First-principles data

CoSi [Pnma] / rVV10 / D(E) averaged from about 0.2 eV below to about 0.2 eV above E_F 0.532 states/eV per atom
Ca3MgF8 [Immm], on the lattice of MgCd3F8 / DFT (PBEsol) (remark: without LO-TO splitting) / highest-frequency Γ mode without LO–TO splitting 474 1/cm
Ca3Sn2PbTe6 [C2/m] / HSE06 hybrid DFT / calculated E_g^dir 0.748 eV
K3SH [Pm-3m, No. 221] / HSE06 hybrid DFT / volume per atom 26.0 Å³/atom
SrPtTeO6 [P312, No. 149], -4.5% biaxial strain in the (0001) plane, other dimensions held / HSE06 hybrid DFT / calculated E_g^dir 4.729 eV
Y2RuNiZn [Imm2, No. 44], +2% biaxial strain in the (001) plane / r2SCAN meta-GGA / lattice constant a 4.196 Å / b-axis lattice constant 8.427 Å / c lattice constant 5.506 Å / crystal density 6.874 g/cm³ / average nearest-neighbor distance 2.623 Å / minimum first-shell coordination distance d_min of Zn 2.554 Å
NbAgCo3Ni [R3m, No. 160], +1.5% biaxial strain in the (0001) plane / DFT (PBEsol) / magnetic moment per atom 0.38 μ_B/atom
Ba3AsCl3 [Pm-3m, No. 221] / PET-OMAD-S (machine-learned potential) / bulk elastic modulus 29 GPa
GaB3Sb2As2 [Cm], -2% uniaxial strain along [010] / r2SCAN meta-GGA / E_strain 3.897 meV/atom / uniaxial normal stress (compression negative) -3.372 GPa
TlInCd2F4Cl2 [I4mm, No. 107] / DFT-LDA / isotropic aggregate V_P 3.404 km/s / isotropic aggregate V_S 1.291 km/s / Debye temperature from elastic wave velocities 162.1 K
zinc-blende aluminium nitride / DFT (PBEsol) / ω_max(Γ) of the simulation cell 702.5 1/cm
HfTaWMo [Pmmm, No. 47] / vdW-DF2 / ΔH_f -0.02 eV atom⁻¹